Computed values

bond scission Rh(CH2CHCH2)(CO)2* → Rh(CO)2* + CH2CHCH2* on Si-terminated MnP-structure RhSi(011) (b < a < c) bearing 12.6 Si per nm², periodic surface cell of 1.58 square nanometres by RPBE//rev-vdW-DF2 (remark: an adsorbed state may be short-lived; the search may have missed a lower arrangement of the layer) => activation energy from the adsorbed reactant 0.02 eV
α-quartz germanium dioxide, Al–N defect pair (Al_{Ge}–N_{O}), charge 0, spin 1, about C1 symmetry, nucleus: O with 2 Ge at 1.75 Å, 3.18 Å from the atom with the most spin by r2SCAN on HSE06 geometries (remark: in a test radical the isotropic part was over 25% off the all-electron value) => ¹⁷O Fermi contact term -3.19 MHz, axial component of the ¹⁷O hyperfine tensor, (A∥ − A_iso)/2 -1.13 MHz
amorphous In-Zn-O with In:Zn = 2:1, O atom (bonded to 4 In; 2.99 Å from the defect) at an O vacancy holding one H (charge +1; as H on metal; the missing O was bonded to 4 In and 1 Zn; nearest metals Zn at 2.1 Å, In at 2.3 Å, In at 2.3 Å, In at 2.5 Å and In at 2.7 Å) by HSE06 on r2SCAN geometries (remark: such values missed their lab check; a learned potential made the glass) => ¹⁷O quadrupolar coupling constant C_Q 2.62 MHz
hydroxylated hexagonal La2O3(0001) (10.0 OH/nm²), surface O atom (bonded to 3 La, and to Hf of the adsorbate; 1.0 Å below the adsorbate-free surface's top heavy atom) beside the adsorbed product of the step O-Hf(C5H5)(NMe2)2* + H2O → O-Hf(C5H5)(NMe2)(OH)* + HNMe2 (earlier: HfCp(NMe2)3 binds at O-H and loses NMe2 as HNMe2), coverage = 0.83/nm2 by PBEsol ΔSCF on r2SCAN+rVV10 geometries (remark: its lab check passed, but had no case like this; one of several forms of this termination; the surface is metastable, as it has a lower form; the substrate's O line converged slowly; the product may have lower forms; a little less sure, as it converged slowly) => binding energy offset of the oxygen 1s photoemission peak from the substrate's own peak 0.48 eV
a-InGaZnO (In:Ga:Zn = 5:1:6), O atom (neighbours Ga at 1.89 Å (which has 4 O), In at 2.16 Å (4 O), In at 2.30 Å (5 O), In at 2.39 Å (5 O); 2.77 Å from the defect) at interstitial H (charge -1; as H on metal; nearest metals Zn at 1.6 Å, In at 2.0 Å, In at 3.3 Å, In at 3.3 Å and Zn at 3.4 Å) by HSE06 ΔSCF on r2SCAN geometries (remark: not checked against measurements; a learned potential made the glass; usually not the lowest form at this charge; without the cell's charged background, about 0.2 eV higher per unit of positive charge) => O 1s binding energy relative to the average for oxygen in the defect-free film 0.19 eV
a-InGaZnO (In:Ga:Zn = 4:1:1), In atom (bonded to 6 O at 2.11 to 2.32 Å), pristine, quenched model 7 by LAK on r2SCAN geometries (remark: such values missed their lab check, which had only other elements; a learned potential made the glass) => ¹¹⁵In quadrupolar coupling constant C_Q 137 MHz
monoclinic hafnium oxide, Ba–Ti defect pair (Ba_{Hf}–Ti_{Hf}), q = -2 by DFT-r2SCAN => q_Bader(O) for one atom 1.1 Å from the defect center -1.17 e, q_Bader(O) for one atom 2.0 Å from the defect center -1.29 e, q_Bader(O) for one atom 2.3 Å from the defect center -1.26 e, q_Bader(O) for one atom 2.7 Å from the defect center -1.33 e, q_Bader(Hf) for one atom 3.0 Å from the defect center 2.63 e, q_Bader(O) for one atom 3.0 Å from the defect center -1.35 e
hydroxylated α-cristobalite SiO2(101) (single silanols, 4.9 OH/nm²), band of the O-H stretch of OH bonded to Si (one mode per cell) at the reacting site after the step O-SiMe3* + SiCl4 → O-SiCl3* + SiMe3Cl (earlier: SiMe3(NMe2) binds at O-H and loses NMe2 as HNMe2), slab model with a cell area of 1.6 nm² by r2SCAN+rVV10 (remark: not checked against measurements; the product may have lower forms) => out-of-plane IR intensity per cell 42 km/mol
CF2 adsorbed on GaN(10-10), with one OH on each top Ga and one H on each top N, coverage 1.01 per nm², reacted: CHOF2 (with OH from the surface, on Ga) by HSE06-D3//r2SCAN+rVV10 (remark: not checked against measurements; other products may be lower) => reactive chemisorption energy, gas-phase reference (negative = exothermic) -2.22 eV
V_O near the a-Al2O3/a-SiO2 interface, distance from interface 2 into the amorphous Al2O3: 1.2 Å by DFT-HSE06 (remark: one site in one model; the glass itself may hold the carrier; this method missed its lab check) => thermodynamic transition level ε(0/-1) relative to the valence band maximum of amorphous Al2O3 5.01 eV, thermodynamic transition level ε(-1/-2) relative to the valence band maximum of amorphous Al2O3 5.35 eV
reaction Si2H6* → SiH3SiH2* + H* on Si-terminated IrSi(011) (axes b < a < c) precovered with 4.4 PF3 per nm², periodic surface cell of 1.57 square nanometres by r2SCAN+rVV10//rev-vdW-DF2 (remark: the same calculation in rev-vdW-DF2 missed its lab check on clean surfaces' barriers; the saddle has no imaginary mode on a rigid slab) => activation energy from the adsorbed reactant 0.05 eV
gas-phase dissociation Te(NH2)(NHtBu) → Te(NHtBu) + NH2 by CCSD(T)//ωB97X-D3(BJ) (remark: not checked against measurements) => ΔE_diss(0 K) 2.27 eV
anatase titanium dioxide in #141, N replacing O, total magnetic moment 1 μB for q = +4 and 2 μB for q = +3, metastable configuration at q = +4 by DFT-HSE06 (remark: it has rearranged away from the named sites; one charge is never the lowest (negative U); one vibration describes it poorly; from an extrapolated curve; such values missed their lab check) => Huang-Rhys parameter for charge state +3, from the relaxed geometry of charge state +4 100
clean α-Al2O3(0001), Cl atom (in Cl2OW; bonded to W) of reacted WOCl4 (split into Cl2OW (on Al and O) and 2 × Cl (on Al)), coverage = 0.73/nm2 by r2SCAN ΔSCF on r2SCAN+rVV10 geometries (remark: not checked against measurements; other products may be lower; less sure, as electrons probably drifted into a level that the hole pulls down) => chemical shift ΔEb of the chlorine 2p3/2 binding energy relative to chlorine bonded to tungsten in WOCl4 vapour -1.66 eV, final-state relaxation contribution to the Cl 2p3/2 chemical shift from chlorine bonded to tungsten in the free WOCl4 molecule -0.79 eV
single H adatom on bare CoSi2(111), ending in a Si-Co-Si trilayer by rev-vdW-DF2 (remark: the same calculation in r2SCAN+rVV10 missed its lab check on barriers) => surface migration energy by the hopping mechanism, easiest direction 0.505 eV
gas-phase oxidative addition WCp2 + H2O → WHCp2(OH) by transition-state theory with Eckart tunneling on r2SCAN-D4//ωB97X-D3(BJ) (remark: the same calculation in ωB97M-V missed its lab check on rates; needs a change of spin, so may be far slower; another path, which needs no crossing of spins, may set the rate; may be far slower at low pressure; strong spin-orbit coupling is left out) => log10 of the high-pressure-limit rate constant (cm³ molecule⁻¹ s⁻¹) for the singlet pathway at 100 °C -15.2, log10 of the high-pressure-limit rate constant (cm³ molecule⁻¹ s⁻¹) for the singlet pathway at 200 °C -14.9, log10 of the high-pressure-limit rate constant (cm³ molecule⁻¹ s⁻¹) for the singlet pathway at 300 °C -14.6, log10 of the high-pressure-limit rate constant (cm³ molecule⁻¹ s⁻¹) for the singlet pathway at 400 °C -14.4
Si3N4 on the polar faces of GaN, N atom (bonded to 2 Si at 1.67 to 1.74 Å and 1 Ga at 1.97 Å; 2.7 Å from the defect's centre; 1.2 Å into the amorphous Si3N4 from the interface at the Ga face (0001) of GaN) at an N vacancy (charge +1; 3.4 Å into the amorphous Si3N4 from the interface at the Ga face (0001) of GaN) in a stack by HSE06 ΔSCF (remark: atoms' shifts narrowly missed their lab check; one small model of the interface; includes this model's interface dipole) => shift in the nitrogen 1s core-electron binding energy from its mean inside the pristine GaN 0.44 eV
monoclinic gallium oxide, Se replacing O, charge +1, spin 1/2, on the O site with 3 Ga at a mean 1.91 Å, about C1 symmetry, nucleus: Ga with 5 O at 1.92 to 2.14 Å and 1 Se at 2.40 Å, 2.4 Å from the atom with the most spin by DD-PBE0 on HSE06 geometries (remark: this charge is never the stable one; the isotropic part lacks core polarization) => Fermi contact term for ⁶⁹Ga -39.9 MHz, dipolar hyperfine coupling T(⁶⁹Ga) (A∥ = A_iso + 2T) 0.56 MHz
c-indium oxide, Mg–Si defect pair (Mg_{In}–Si_{In}), charge +1, spin 1/2, on the In site with 6 O at a mean 2.18 Å and the In site with 6 O at a mean 2.19 Å, about C1 symmetry, nucleus: O with 1 Si at 1.68 Å and 1 In at 2.34 Å, 2.62 Å from the atom with the most spin by r2SCAN on HSE06 geometries (remark: a lower, rearranged state exists) => eQV_zz/h at the ¹⁷O nucleus -3.89 MHz, spin density integrated over the atom's Voronoi cell 0.078 electrons
AlHCp adsorbed on Al-terminated Ni2Al3(10-11) by rev-vdW-DF2 => shortest bond from adsorbate Al to surface Al 2.60 angstrom, shortest C–Al bond length between adsorbate and surface 2.06 angstrom, shortest H–Al bond length between adsorbate and surface 1.75 angstrom, maximum C-C bond length within the adsorbate 1.56 angstrom, r(Al–C) within the adsorbate 2.00 angstrom, r(Al–H) within the adsorbate 1.81 angstrom
gas-phase dissociative ionization e⁻ + NbF4(NEtMe) → NbF3(NEtMe) + F⁺ + 2 e⁻ by r2SCAN-D4//ωB97X-D3(BJ) (remark: not checked against measurements) => thermochemical onset at 0 K 23.01 eV
amorphous In-Ga-O with In:Ga = 2:1, Ga atom (bonded to 4 O; 2.84 Å from the defect) at an O vacancy holding two H (charge +2; as one H on metal and a hydroxyl; the missing O was bonded to 1 In and 2 Ga; nearest metals Ga at 1.8 Å, Ga at 2.0 Å, In at 2.6 Å, In at 3.3 Å and In at 3.3 Å) by DFT-r2SCAN (remark: not checked against measurements; a learned potential made the glass; includes a lasting rearrangement of the glass; without the cell's charged background, about 0.2 eV higher per unit of positive charge; with the core hole its sign may differ) => initial-state Ga 1s core-level shift (CLS) from the mean Ga binding energy in the defect-free film 0.46 eV, initial-state gallium 1s core-electron binding energy minus that of the same atom without the defect 0.01 eV
diamond cubic Si in Fd-3m, Pt on Si's site next to interstitial Li, charge 0, spin 1/2, about C1 symmetry, nucleus: Pt with 4 Si at 2.34 to 2.36 Å and 1 Li at 2.50 Å, part of the defect and with the most spin by DD-PBE0 on HSE06 geometries (remark: transition-metal guests' couplings missed their lab check; the ground state is unsure; much of the isotropic part may be the PAW potential's error; the orbital term is left out, and may be large) => isotropic hfcc for ¹⁹⁵Pt -239 MHz
Mg/Hf co-doped zinc-blende Al0.75Sc0.25N (2.08% Mg and 2.08% Hf, as fractions of cation sites), cell and ions relaxed to zero stress, single Al34Sc12HfMgN48 SQS cell by DFT (LDA) (remark: not checked against measurements) => relative energy (wurtzite phase = 0) 106.4 meV per formula unit